Calculated properties

PBEsol predicts that neutral $\mathrm{V_{Sc}}$ in Ga$_2$Ni$_2$ScLa [No. 164] (vs. pure elements, 24 atoms/cell) has a formation enthalpy of 2.8 eV.

MACE-MPA-0 (machine-learned potential) predicts that neutral $\mathrm{V_{Mg}}$ in ScMgS$_2$ [No. 166] (vs. pure elements, 28 atoms/cell) has a formation enthalpy of -0.4 eV.